Computed values

According to PBEsol+U, ZnAlPS (R3m) (+1% biaxial strain in the (10-10) plane) has a computed band gap of 1.98 eV.
At the DFT-HSE06 level, BeZn2S3 (P3m1) (at 1 GPa) shows a computed band gap of 4.00 eV.
According to DFT-PBEsol, cubic Nb2TiMo intermetallic (No. 225) has a computed band gap of 0.00 eV.
At the DFT-HSE06 level, tetragonal Ba2CoAuN (barium cobalt gold nitride) (No. 123) (3 GPa) shows a computed band gap of 0.00 eV.